First-principles data

rev-vdW-DF2//r²SCAN+rVV10 gives initially bare Ir(100), after adsorbing 6.8 I per nm² (1.18 nm² cell) (remark: r2SCAN+rVV10 missed its lab check on level shifts) a work function of 4.62 eV and a Δφ vs. the unmodified surface of -1.18 eV. PBEsol on rescaled r²SCAN geometries gives a freestanding 1.31-nm-thick (110)-oriented thin film of Al3Ru2 [I4/mmm] (number of atomic layers N = 6) (remark: this method missed its lab check on elements' work functions) a work function of 4.66 eV. rev-vdW-DF2 gives a layer of adsorbed N(CH3)2 on aluminum-terminated Ni2Al3 (10-11) (surface cell area 1.21 nm²) (remark: the surface itself rearranges; may be far too high, as forms that rebuild the surface were set aside) a φ (coverage 6.6 nm⁻²) of 3.35 eV and a q_Bader per adsorbate (average, 6.6 nm⁻²) of -0.84 e. PBEsol on rescaled r²SCAN geometries gives a freestanding 1.68-nm-thick (100)-oriented thin film of PtSi [Pnma] (24 atomic layers thick, Si surface and Pt subsurface layers on each side, 0.96 Å apart before relaxation) (remark: this method missed its lab check on elements' work functions) a work function of 5.03 eV. r²SCAN+rVV10 gives initially bare Rh(100), after adsorbing 0.9 I per nm² (1.15 nm² cell) (remark: its electronic state is in doubt; this method missed its lab check on level shifts) a work function of 4.93 eV and a Δφ vs. the unmodified surface of -0.27 eV. PBEsol on rescaled r²SCAN geometries gives a free-standing 0.66 nm thick (001) film of Al3Hf [I4/mmm] (D022 structure, 3 atomic layers, both faces Al-terminated) (remark: this method missed its lab check on elements' work functions) a work function of 4.32 eV. r²SCAN+rVV10 gives initially clean Au(100) after adsorption of 8.9 Cl atoms per nm² (1.34 nm² surface cell) (remark: a rebuilt layer, which a real surface needn't reach; this method missed its lab check on level shifts) a work function of 6.87 eV and a Δφ vs. the unmodified surface of 1.74 eV. DFT (r2SCAN) predicts that an unsupported Ø 0.44 nm nanowire with [110] axial orientation, made of AlMo3 [Pm-3n] (modeled as a periodic Al2Mo5 cell of 7 atoms) (remark: this method missed its lab check on elements' work functions; magnetic here, unlike the bulk, perhaps spuriously; counted from a Fermi level inside its gap) has a work function of 3.79 eV. r²SCAN+rVV10 predicts that rearranged bare-surface C54-TiSi2(001) with 15.3 F atoms per nm² adsorbed (1.57 nm² surface cell) (remark: a rebuilt layer, which a real surface needn't reach) has a work function of 5.53 eV and a Δφ vs. the unmodified surface of 1.02 eV. r²SCAN on rescaled PBEsol geometries predicts that an unsupported Ø 1.19 nm nanowire with [10-10] axial orientation, made of Co [P6_3/mmc] (46 atoms per unit cell) (remark: this method missed its lab check on elements' work functions) has a work function of 4.40 eV. r²SCAN+rVV10 gives initially clean Ru(10-10) after adsorption of 26.2 F atoms per nm² (0.92 nm² surface cell) (remark: a rebuilt layer, which a real surface needn't reach; its electronic state is in doubt; r2SCAN+rVV10's magnetism here may be an artefact; this method missed its lab check on level shifts) a work function of 7.17 eV and a Δφ vs. the unmodified surface of 2.31 eV. DFT (r2SCAN) gives a freestanding 0.47-nm-thick (110)-oriented thin film of NTa [Fm-3m] (number of atomic layers N = 3) (remark: this method missed its lab check on elements' work functions; magnetic here, unlike the bulk, perhaps spuriously) a work function of 4.34 eV. DFT (r2SCAN) predicts that a freestanding 0.85-nm-thick (11-20)-oriented thin film of Al3Ir [P6_3/mmc] (number of atomic layers N = 4) (remark: this method missed its lab check on elements' work functions) has a work function of 4.67 eV. DFT (r2SCAN) predicts that a freestanding 1.44-nm-thick (110)-oriented thin film of RuSi [Pm-3m] (number of atomic layers N = 7) (remark: this method missed its lab check on elements' work functions) has a work function of 4.96 eV. r²SCAN+rVV10 gives initially clean Al(100) after adsorption of 3.1 S atoms per nm² (1.27 nm² surface cell) (remark: a rebuilt layer, which a real surface needn't reach; this method missed its lab check on level shifts) a work function of 4.60 eV and a Δφ vs. the unmodified surface of 0.18 eV. rev-vdW-DF2 gives an adlayer of HfCp on Si-terminated HfSi(210) (axes b < c < a) (surface cell area 2.14 nm²) (remark: lies above a mixture of thinner and denser layers in rev-vdW-DF2) a φ (coverage 1.4 nm⁻²) of 3.56 eV, a q_Bader per adsorbate (average, 1.4 nm⁻²) of 0.28 e, a φ (coverage 1.9 nm⁻²) of 3.71 eV, a q_Bader per adsorbate (average, 1.9 nm⁻²) of 0.35 e, a φ (coverage 2.3 nm⁻²) of 3.24 eV and a q_Bader per adsorbate (average, 2.3 nm⁻²) of 0.30 e. PBEsol on rescaled r²SCAN geometries predicts that a freestanding 2.2-nm-thick (0001)-oriented thin film of NbSi2 [P6_222] (number of atomic layers N = 10) (remark: this method missed its lab check on elements' work functions) has a work function of 4.09 eV. rev-vdW-DF2 predicts that Al-terminated D023-ZrAl3(110) covered by a NH adlayer (surface cell area 1.47 nm²) has a φ (coverage 8.2 nm⁻²) of 3.39 eV, a q_Bader per adsorbate (average, 8.2 nm⁻²) of -1.58 e, a φ (coverage 10.2 nm⁻²) of 3.17 eV and a q_Bader per adsorbate (average, 10.2 nm⁻²) of -1.58 e. rev-vdW-DF2//r²SCAN+rVV10 gives initially bare NiSi(010), in the setting Pnma, whose b is the shortest axis, after adsorbing 28.3 O per nm² (1.13 nm² cell) (remark: a rebuilt layer, which a real surface needn't reach; r2SCAN+rVV10's magnetism here may be an artefact; the starting surface has a lower form) a work function of 4.80 eV and a Δφ vs. the unmodified surface of -0.07 eV. r²SCAN+rVV10 predicts that initially clean Nb(110) after adsorption of 6.5 Br atoms per nm² (0.92 nm² surface cell) (remark: this method missed its lab check on level shifts) has a work function of 4.08 eV and a Δφ vs. the unmodified surface of -0.61 eV. DFT (r2SCAN) gives an unsupported Ø 0.63 nm nanowire with [001] axial orientation, made of Pt2Si [I4/mmm] (modeled as a periodic Pt8Si4 cell of 12 atoms) (remark: this method missed its lab check on elements' work functions) a work function of 5.03 eV. DFT (r2SCAN) gives a free-standing 0.37 nm thick (010) film of Ni2Si [Pnma] (2 atomic layers) (remark: this method missed its lab check on elements' work functions) a work function of 4.83 eV. PBEsol on rescaled r²SCAN geometries predicts that a free-standing 2.94 nm thick (110) film of MoSi2 [I4/mmm] (13 atomic layers, with 5.6 O atoms/nm² adsorbed in an ordered layer on the top face) (remark: this method missed its lab check on elements' work functions) has an average work function of the top and bottom surfaces of 4.47 eV. DFT (r2SCAN) predicts that an unsupported Ø 0.44 nm nanowire with [110] axial orientation, made of Al3Os2 [I4/mmm] (modeled as a periodic Al3Os2 cell of 5 atoms) (remark: this method missed its lab check on elements' work functions; partly reconstructed from the ideal cut; magnetic here, unlike the bulk, perhaps spuriously) has a work function of 4.15 eV.